Calculated properties

crystal  space group  theory  result
C₁₄H₁₃PS  P2₁, no. 4  r2SCAN+rVV10 shifted to the HSE06 gap  long-wavelength refractive index 1.83; high-frequency relative permittivity 3.37; real refractive index (589 nm) 1.89; static electronic birefringence 0.138; optical birefringence at 589 nm 0.155; V_d 23
C₂H₇CeO₈S  P1̄, no. 2  r2SCAN+rVV10  nearest-neighbour bond length d(H–O) 0.98 Å; nearest-neighbour bond length d(H–C) 1.08 Å; nearest-neighbour bond length d(C–O) 1.27 Å; nearest-neighbour bond length d(O–S) 1.48 Å; nearest-neighbour bond length d(Ce–O) 2.43 Å
PdMn₄V₅  P4/mmm, no. 123  r2SCAN  ε′(633 nm) 2.2; Im(ε) at 633 nm 20
Sn₆InIr₄  I4̄2m, no. 121  r2SCAN  optical reflectivity R at 450 nm 45 %; optical reflectivity R at 550 nm 42 %; optical reflectivity R at 633 nm 40 %; optical reflectivity R at 650 nm 40 %
ZrAlGe  Cmcm  r2SCAN  (ρλ)_max (worst transport axis) 16.7 ×10⁻¹⁶ Ω m²
Ga₂VTa₃C₂  P3m1, no. 156  r2SCAN  density of states at the Fermi energy including spin-orbit interaction 0.40 per eV per atom
Ca2PtIn  P4/mmm  r2SCAN  EFG tensor eigenvalue V_zz for Ca 0.40 ×10²¹ V/m²; η_Q(Ca) 0.00; Ca quadrupolar coupling constant C_Q (absolute value) 0.391 MHz; highest Ca NQR frequency 0.084 MHz; EFG tensor eigenvalue V_zz for In -4.67 ×10²¹ V/m²; η_Q(In) 0.00
CsAsCl₄  P2₁, no. 4  HSE06  theoretical minimum direct energy gap 3.74 eV; theoretical SOC-corrected band gap 3.71 eV
TaBi₂YO₇  Imma, no. 74  r2SCAN  mean Y Bader volume 12.8 Å^3; mean Bi Bader volume 18.0 Å^3; mean Ta Bader volume 8.8 Å^3; mean O Bader volume 14.3 Å^3
RbAuCl2  R-3m  r2SCAN+rVV10  theoretical VBM–CBM gap 3.92 eV
Sr5(O2)(PO4)3  P63/m  r2SCAN  ρ 4.16 g/cm3
Sr₂LiCsI₆  R3, no. 146  r2SCAN+rVV10  nearest-neighbour bond length d(Li–I) 3.00 Å; nearest-neighbour bond length d(Sr–I) 3.23 Å; nearest-neighbour bond length d(Cs–I) 3.67 Å
CrCdKF₆  P3̄1c, no. 163  r2SCAN+U  EFG tensor eigenvalue V_zz for K -0.71 ×10²¹ V/m²; η_Q(K) 0.00; K quadrupolar coupling constant C_Q (absolute value) 1.04 MHz; highest K NQR frequency 0.520 MHz; EFG tensor eigenvalue V_zz for Cd 6.96 ×10²¹ V/m²; η_Q(Cd) 0.00
Sr6Pt(CN2)2N3  P21212  r2SCAN  V/N 17.6 Å³/atom
Zr₅Ge₂Te  I4/mcm, no. 140  r2SCAN  Zr 4d orbital occupancy per atom 3.2; band center ε_4d − E_F of occupied Zr states -1.67 eV; Ge 4s orbital occupancy per atom 1.3; band center ε_4s − E_F of occupied Ge states -8.97 eV; Ge 4p orbital occupancy per atom 3.0; band center ε_4p − E_F of occupied Ge states -2.88 eV
Al₃AuTi₂  R3̄m, no. 166  r2SCAN  density of states at the Fermi energy including spin-orbit interaction 0.65 per eV per atom